{"compound": "Cu₃I₂Cl", "space_group": "C2/m, no. 12", "method": "r2SCAN+rVV10", "volumetric mass density [g/cm3]": 5.45, "cohesive energy Ec [eV/atom]": 3.07}